Calculated properties

compound, symmetry, theory, result
SnGe₂SiO₈, "P2/m, No. 10", PBE0, computed band gap 4.65 eV
IrPdCuAl, F-43m, SOGGA11, density of states within about 0.2 eV of the Fermi level 0.397 states/eV per atom; mean Fermi velocity 5.200 10⁵ m/s